Na₂UO₄ (space group #55), T/K = 300 by r²SCAN → frequency below which heat is carried in 100 nm grains (50%) 98 cm-1, frequency below which heat is carried in 100 nm grains (90%) 434 cm-1
kieserite-type NiSeO₄·H₂O, T/K = 300 by r2SCAN+U → frequency below which heat is carried in 100 nm grains (50%) 72 cm-1, frequency below which heat is carried in 100 nm grains (90%) 186 cm-1